Simulation summary

Within RPBE ΔSCF on r²SCAN+rVV10 geometries, a surface Cu atom (bonded to 9 Cu, and to F of the adsorbate; level with the adsorbate-free surface's top heavy atom; one of 3 alike) beside adsorbed atomic F on bare Cu(111) surface (adsorption density 1.14 nm⁻²) (remark: its lab check passed, but had no case like this) is found to have a Cu 2p3/2 core-electron binding energy (CEBE) from EF on a scale anchored to one measured line of 932.34 eV and a Cu 2p3/2 binding energy shift relative to the substrate peak of -0.47 eV.